Simulation summary

orthorhombic NbVSi (No. 62), (001) surface plane, slab thickness = 3.9 Å by HSE → DOS within ~0.2 eV of E_F 0.551 states/eV per atom
CoCl3, neutral Va(Cl) in a sheet, 32-atom simulation cell, Cl-rich chemical potentials by r²SCAN → energy of formation 3.87 eV
Hf3AlC (Cmcm) by PET-OMat-S (machine-learned potential) → formation energy -0.63 eV atom⁻¹
rhombohedral Zr3CrSe6 (No. 148), W(Zr) (site 2 of 2), sublattice concentration 1/9 by GGA-PBEsol → DOS within ~0.4 eV of E_F 0.442 states/eV per atom, spin polarization ratio near the Fermi energy 10.25 %, total magnetization of the cell 7.979 μ_B, maximum atom-resolved spin moment 2.636 μ_B
Ir3Pt (I4/mmm), (100) surface, 7.7 Å film by GGA-PBEsol → vacuum work function 5.73 eV
rhombohedral InSbTe2 (No. 160), (11-20) surface plane, slab thickness = 8.6 Å by GGA-PBEsol → surface energy 0.29 J m⁻²
monoclinic Cs2ZrCl4Br2 (No. 12), (100) surface plane, slab thickness = 12.8 Å by HSE → computed E_gap 4.53 eV
triclinic Ga14Se7Bi2Te12 (No. 1), far configuration by r²SCAN (remark: doubtful) → pairwise interaction energy ΔE_int (positive = repulsive) -0.084 eV